DFT results

MACE-MPA-0 (machine-learned potential) gives neutral interstitial iridium in Ge3 Ir4 La2 Ti1 (P-4m2) (30-atom cell, from the pure elements) a formation enthalpy of 2.4 eV.

AM05 gives a substitutional tin impurity at the arsenic site in As1 Ca1 P1 Pd2 (I4mm) (1 in 9) (remark: doubtful: it includes the strain energy of another functional's geometry) a substitution energy E_sub of 0.5 eV.

HSE06 gives the (001) surface of Se3 Ta1 Tl1 (Pnma) (7.4 Å film) a CBM depth below vacuum of 4.5 eV.

HSEsol gives the (010) surface of H1 K1 O1 (P2_1/c) (7.9 Å film) a CBM depth below vacuum of 0.8 eV.

PBEsol predicts that the (001) surface of Br3 In1 Mg1 (Pnma) (22.7 Å film) has an IP of 5.5 eV.

HSE06 predicts that Sn4 Sr1 (Cmcm) has a DOS within ~0.2 eV of E_F of 0.436 states/eV per atom.

LDA gives a neutral hafnium-on-iron antisite in Fe1 Hf2 V3 (R-3m) (24-atom cell) a DOS within ~0.4 eV of E_F of 1.128 states/eV per atom.

LDA predicts that Au1 Cu3 Ga4 Sc4 (Pm) (remark: doubtful: it includes the strain energy of another functional's geometry) has an E_mix (ref. ScCuGa and ScAuGa, both Pnma) of 6.224 meV per atom.

HSE06 predicts that a substitutional bismuth impurity at the tin site (next to 1 Ge and 3 Sn) in Ge4 Si3 Sn5 (Cm) (1 in 15) has a DOS within ~0.4 eV of E_F of 0.177 states/eV per atom.

SCAN+rVV10 gives Al1 Mg1 Rh2 (P4/mmm) (remark: doubtful: it includes the strain energy of another functional's geometry) an enthalpy of formation of -1.0 eV/atom.

MACE-MPA-0 (machine-learned potential) gives Co4 Ir1 Rh2 (C2/m) a Hill-averaged shear modulus G_H of 115.9 GPa, an aggregate Young's modulus Y (VRH) of 298.3 GPa, a polycrystalline Poisson's ratio ν (Hill average) of 0.287, a longitudinal sound velocity v_l (polycrystalline) of 5.715 km s⁻¹, a transverse elastic wave velocity in the polycrystal of 3.122 km s⁻¹ and a Debye temperature derived from elastic moduli of 444.9 K.

r2SCAN0 gives neutral interstitial tellurium in Hg7 Te8 Zn1 (Amm2) (32-atom cell) (remark: doubtful: the k-mesh, or the interpolation on it, may be too coarse) a theoretical HOMO-LUMO gap of 0.000 eV.

rev-vdW-DF2 gives ZrSn3S8 (P2/m) a theoretical band gap E_g of 0.4 eV.

r2SCAN predicts that a neutral Ge vacancy (site 2 of 2) in Ba2CuGe3 (Fmmm) (24-atom cell) has a DOS within ~0.4 eV of E_F of 0.390 states/eV per atom.

r2SCAN+rVV10 gives the (100) surface of Ru2AlP (Cmcm) (4.6 Å film) a surface energy γ of 2.6 J m⁻².

PBEsol predicts that the (0001) surface of MnAu3 (P63/mmc) (4.7 Å film) (remark: not the ground state) has a mean nearest-neighbour distance of 2.744 angstrom, a film thickness t from the outermost nuclear positions of 2.620 angstrom and a shortest interatomic distance of 2.744 angstrom.

PBEsol gives the (10-10) surface of MnSn (P6/mmm) (12.3 Å film) a magnetic moment of 1.1 μB per atom.

r2SCAN gives a neutral missing yttrium atom in As3 Ni4 Y2 Zn1 (P-4m2) (30-atom cell) a DOS within ~0.4 eV of E_F of 0.570 states/eV per atom.

PBEsol gives a neutral Ag vacancy (site 1 of 2) in Ag3GaAl2 (Pmmn) (24-atom cell, from the pure elements) a formation enthalpy of 0.8 eV.

HSE06@PBE predicts that LiNbO3-type ZnSnO3 (R3c) has a theoretical band gap E_g of 3.1 eV. When ZnSnO3 (R3c) is measured, the band gap is 3.4 eV.

PBEsol+DMFT predicts that a substitutional aluminum impurity at the nickel site in rhombohedral LaNiO3 (1 in 8) has a largest lasting magnetic moment of any d shell in the paramagnetic regime of 1.277 Bohr magnetons and a largest instantaneous d-shell magnetic moment of 1.582 Bohr magnetons.

PBEsol+DMFT predicts that the (0001) surface of Ti4Ir2Co (R-3m) (13.8 Å film) has a largest lasting magnetic moment of any d shell in the paramagnetic regime of 0.551 Bohr magnetons, a largest instantaneous d-shell magnetic moment of 1.642 Bohr magnetons and a quasiparticle mass enhancement factor m*/m_b of 1.490.

HSE06 predicts that a substitutional indium impurity at the manganese site in Hf1 Mg1 Mn1 Se4 (Imma) (1 in 4) (remark: doubtful: it includes the strain energy of another functional's geometry) has a substitution energy E_sub of 1.4 eV.

PBEsol predicts that chromium monogermanide (CrGe) (P6/mmm) has an enthalpy of formation of 0.0 eV/atom.